Within GW (G0W0 from r2SCAN), the (001) α-cristobalite BeF2 surface (P41212, No. 92) (8.3 Å film) (remark: doubtful) is found to have a theoretical lowest direct band-gap energy E_dir of 12.52 eV.

Within r2SCAN+rVV10, the (100) beta-AgGaO2 surface (10.9 Å film) is found to have a CBM depth below vacuum of 5.20 eV.

A neutral Cu interstitial in MnIn2SnO6 (R-3) (30-atom cell) was studied in N12 (remark: not the ground state), where its electronic DOS in a window of about ±0.4 eV centered on the Fermi energy equals 0.091 states/eV per atom, its spin polarization near E_F equals -45.83 %, its total spin magnetic moment of the cell equals 14.84 μB and its largest atomic spin magnetic moment equals 4.379 μB.

Nb3Ge2 (P4/mbm, No. 127) was studied in r2SCAN+D3(BJ), where its atomic volume equals 16.5 Å³/atom.

Cu substituting for Ir (14-fold site) in RuIr2NiAl4 (P4mm) (1 in 8) was studied in MS-PBEl, where its electronic DOS in a window of about ±0.4 eV centered on the Fermi energy equals 0.299 states/eV per atom.

Within r²SCAN, a Si atom occupying a Bi lattice site in La3CoBi (R-3m, No. 166) (1 in 7) is found to have an a-axis lattice constant of 7.495 Å, a lattice constant c of 9.190 Å, an average distance from the impurity site to the 12 nearest atoms of 3.638 Å and a change in average atomic volume of -0.733 %.

the (010) Ba3MgGe2 surface (Ibam, No. 72) (23.0 Å film) was studied in r²SCAN, where its CBM depth below vacuum equals 1.68 eV.

Within PBEsol+SOC, an Ag atom occupying a Mn lattice site in MnGaGe (P4/nmm, No. 129) (1 in 8) is found to have an electronic DOS in a window of about ±0.4 eV centered on the Fermi energy of 0.578 states/eV per atom and a maximum absolute local orbital moment of 0.031 μB.

Co3Si (Cmcm, No. 63) was studied in DFT-LDA, where its electronic DOS in a window of about ±0.2 eV centered on the Fermi energy equals 0.900 states/eV per atom, its spin polarization near E_F equals -45.70 % and its largest atomic spin magnetic moment equals 1.401 μB.

Within r²SCAN, ordered CdS0.75Se0.25 (Pmmm, No. 47) is found to have an a-axis lattice constant of 3.901 Å, a lattice parameter b of 5.523 Å, a lattice constant c of 7.807 Å, a density of 6.169 g/cm^3, an average nearest-neighbour interatomic distance of 2.734 Å and a mean Cd–neighbor distance (6 nearest neighbors) of 2.760 Å.

the (110) ScHfN2 surface (P4/mmm, No. 123) (4.5 Å film) was studied in HSE, where its electronic DOS in a window of about ±0.2 eV centered on the Fermi energy equals 0.316 states/eV per atom.

Mg5Pd (P4/mmm, No. 123) was studied in GGA-PBEsol, where its ΔE_f equals -0.24 eV per atom.

Sc3CuZn2CdSi2 (Amm2, No. 38) was studied in SevenNet-l3i5 (machine-learned potential), where its ΔE_f equals -0.54 eV per atom.

Within PET-MAD-S 1.6 (machine-learned potential), a neutral Cd-on-Zn antisite (site 1 of 2) in ordered Cd0.5Zn0.5Se (R3m, No. 160) (32-atom cell, from the pure elements) is found to have a defect formation enthalpy ΔH_f of 0.18 eV.

A Cd atom occupying an Ag lattice site in Fe2AgS3 (Cmce, No. 64) (1 in 4) was studied in GGA-PBEsol, where its electronic DOS in a window of about ±0.4 eV centered on the Fermi energy equals 0.721 states/eV per atom.

A neutral Mg-on-Pd antisite (site 5 of 5) in Mg3Pd12Al (P4/mmm, No. 123) (32-atom cell, from the pure elements) was studied in r²SCAN, where its defect formation enthalpy ΔH_f equals -1.01 eV.